DFT results

compound & theory & remark & dissociation energy at 0 K [eV] \\
\hline
gas-phase dissociation Si(nBu)Cl2⁻ → SiCl2 + nBu⁻ & ωB97M-V//ωB97X-D3(BJ) & not checked against measurements & 4.15 \\